cubic KTl$_2$YF$_6$ [Fm$\bar{3}$m, cubic] was studied in r²SCAN, where its V/N equals 20.0 Å^3/atom.
hexagonal NaHg$_2$O$_2$I [P6$_2$22, hexagonal] was studied in r²SCAN+rVV10, where its shear modulus G equals 13 GPa and its Young's modulus E equals 34 GPa.
tetragonal KIn$_3$S$_4$ [I422, tetragonal] was studied in r²SCAN, where its net magnetization equals 0.00 μB per atom.
GdRu2Si2 [I4/mmm] was studied in r²SCAN, where its shear modulus G equals 87 GPa and its Young's modulus E equals 219 GPa.